Within DFT-PBEsol, Rb2TlPO4 [Imm2] is found to have a calculated E_gap of 3.69 eV.
Ag4Bi3SbO4S4 [I4mm] was studied in TM, where its calculated E_gap equals 0.51 eV.
Within DFT-PBEsol, ordered In1.5Al0.5O3 [R3] (pressure: 9 GPa) is found to have a calculated E_gap of 1.99 eV.
Within optB88-vdW, Sr2NiTaO6 [Fm-3m] (ferromagnetically ordered) is found to have a calculated E_gap of 0.00 eV.
Be4CdS5 [P3m1] was studied in DD-PBE0, where its calculated E_gap equals 2.35 eV.
ordered Ga0.5Al0.5As [R3m] was studied in optB88-vdW, where its calculated E_gap equals 1.00 eV.
Within DFT (r2SCAN), Ni2W2Si3Ge [P4mm] (shear strain of +4.5% between the [100] and [001] directions) is found to have a calculated E_gap of 0.00 eV.
Within DFT-PBEsol, Hg3Zn2Se5 [R3m] is found to have a calculated E_gap of 0.00 eV.